DFT results

Si-terminated (001) surface of MnP-type NiSi with one H adatom per supercell, as-cut d_12 = 0.59 Å, second layer (Ni), 103 Å² surface cell
functional: DFT (r2SCAN)
remark: the bare face reconstructs in this cell
d_Si-H (mean, added atom–substrate bonds): 1.49 angstrom